compound; system; functional; remark; result
amorphous In-Ga-Zn oxide (In:Ga:Zn = 1:3:6); "O atom (bonded to 4 Zn; to 1 In and 3 Zn without the defect; 3.14 Å from the defect) at interstitial H (charge -1; as a hydroxyl; nearest metals Ga at 2.5 Å, Zn at 2.7 Å, Ga at 2.8 Å, Zn at 2.9 Å and In at 2.9 Å)"; HSE06 on r2SCAN geometries; "such values missed their lab check; a learned potential made the glass; metals trap two of the electrons, and in HSE06 such forms are almost never as stable as charge +1; includes a lasting rearrangement of the glass; the sign means little, as η is near 1"; nuclear quadrupole coupling constant C_Q of ¹⁷O -1.82 MHz
a-In-Ga-O (cation ratio In:Ga = 1:5); "O atom (bonded to 3 Ga; 2.45 Å from the defect) at an O vacancy holding one H (charge -1; as H on metal; the missing O was bonded to 4 Ga; nearest metals Ga at 1.4 Å, Ga at 1.8 Å, Ga at 2.3 Å, Ga at 2.5 Å and Ga at 3.3 Å)"; LAK on r2SCAN geometries; "such values missed their lab check; a learned potential made the glass; it may ionize in a larger cell; metals trap two of the electrons, and in HSE06 such forms are almost never as stable as charge +1"; nuclear quadrupole coupling constant C_Q of ¹⁷O 5.01 MHz
a-In-Zn-O (cation ratio In:Zn = 1:1); "O atom (neighbours Zn at 1.94 Å (which has 4 O), Zn at 2.02 Å (4 O), In at 2.17 Å (6 O), In at 2.47 Å (4 O); 3.9 Å from the defect) at an O vacancy holding one H (charge -1; as H on metal; the missing O was bonded to 1 In and 2 Zn; nearest metals Zn at 1.7 Å, In at 1.9 Å, Zn at 2.0 Å, Zn at 3.1 Å and Zn at 3.4 Å)"; HSE06 on r2SCAN geometries; "such values missed their lab check; a learned potential made the glass; it may ionize in a larger cell; metals trap two of the electrons, and in HSE06 such forms are almost never as stable as charge +1"; "nuclear quadrupole coupling constant C_Q of ¹⁷O -2.68 MHz; quadrupole asymmetry parameter η 0.58"
a-Ga-Zn-O (cation ratio Ga:Zn = 1:2); "O atom (bonded to 4 Zn; 3.19 Å from the defect) at an O vacancy (charge 0; the missing O was bonded to 1 Ga and 2 Zn; nearest metals Zn at 1.3 Å, Ga at 1.6 Å, Zn at 2.2 Å, Zn at 3.4 Å and Ga at 3.4 Å)"; LAK on r2SCAN geometries; "such values missed their lab check; a learned potential made the glass"; nuclear quadrupole coupling constant C_Q of ¹⁷O 1.81 MHz
a-Ga-Zn-O (cation ratio Ga:Zn = 2:1); O atom (bonded to 2 Ga and 1 Zn at 1.87 to 2.02 Å) (the higher in coupling of 2 such), quenched sample no. 8, free of defects; LAK on r2SCAN geometries; "such values missed their lab check; a learned potential made the glass"; nuclear quadrupole coupling constant C_Q of ¹⁷O 5.87 MHz
amorphous In-Ga-Zn-O (In:Ga:Zn = 10:1:1); "O atom (bonded to 2 In and 1 Ga; 2.68 Å from the defect) at interstitial H (charge -1; as H on metal; nearest metals In at 1.8 Å, Zn at 2.7 Å, In at 2.9 Å, In at 3.3 Å and Ga at 3.3 Å)"; HSE06 on r2SCAN geometries; "such values missed their lab check; a learned potential made the glass; the structure isn't a minimum in HSE06; usually not the lowest form at this charge"; nuclear quadrupole coupling constant C_Q of ¹⁷O 3.77 MHz
a-In-Zn-O (cation ratio In:Zn = 1:2); O atom (bonded to 1 In and 3 Zn at 1.94 to 2.10 Å) (the lower in coupling of 2 such), quenched sample no. 4, free of defects; LAK on r2SCAN geometries; "such values missed their lab check; a learned potential made the glass"; nuclear quadrupole coupling constant C_Q of ¹⁷O -3.12 MHz
a-In-Zn-O (cation ratio In:Zn = 2:1); "O atom (bonded to 4 In; 2.95 Å from the defect) at an O vacancy with one H 2.5 Å away (charge -1; as H on metal; the missing O was bonded to 4 In; the metals nearest to the vacant site are In at 1.6 Å, In at 1.9 Å, In at 2.4 Å, In at 2.6 Å and Zn at 3.6 Å)"; r²SCAN; "such values missed their lab check; a learned potential made the glass; it may ionize in a larger cell; metals trap two of the electrons, and in HSE06 such forms are almost never as stable as charge +1"; "nuclear quadrupole coupling constant C_Q of ¹⁷O -2.53 MHz; quadrupole asymmetry parameter η 0.84"